First-principles data

crystal	symmetry	theory	remark	bulk modulus [GPa]
Zn4SeS2Te	I-4	SevenNet-l3i5 (machine-learned potential)	-	61
cubic Sc8MgZn3Ga4	Pm-3m, cubic	PET-OMat-S (machine-learned potential)	-	73
tetragonal WCr4	I4/m, tetragonal	MACE-MPA-0 (machine-learned potential)	-	259
tetragonal CrPdAu2	P4/mmm, tetragonal	GGA-PBEsol	-	172
orthorhombic Fe6Cr2MoMn3	Immm, orthorhombic	r²SCAN	doubtful	104
orthorhombic Nb4VTl	Amm2, orthorhombic	PET-OMat-S (machine-learned potential)	-	152
monoclinic KGeF2Cl	P21/m, monoclinic	SevenNet-0+D3(BJ) (machine-learned potential)	-	14
Li3MnO4	Pmn21	SevenNet-l3i5 (machine-learned potential)	-	63